compound, space group, method, result
Ba2Cu6S5, P-4m2, DFT-r2SCAN, net spin moment 0.00 μ_B/atom
KYTa₂O₇, "I4̄m2, #119", DFT-HSE06, computed bandgap 3.73 eV
β-lutetium pyrosilicate, -, DFT-r2SCAN, net spin moment 0.00 μ_B/atom
layered perovskite potassium tetrafluoromanganate(II), -, DFT-HSE06, atomic volume 16.7 Å³/atom
K₂Ti₆O₁₂S, "C2/m, #12", r²SCAN+rVV10, ρ_calc 3.10 g/cm3; signed distance to the hull of all other phases (positive above) 45 meV atom⁻¹; cohesive energy 6.34 eV per atom
PbGeF₆, "R3̄, #148", DFT-HSE06, computed bandgap 6.75 eV
BaGe2S4, C2, DFT-r2SCAN, atomic volume 26.0 Å³/atom
SrBeAsF, P4/nmm, DFT-r2SCAN, net spin moment 0.00 μ_B/atom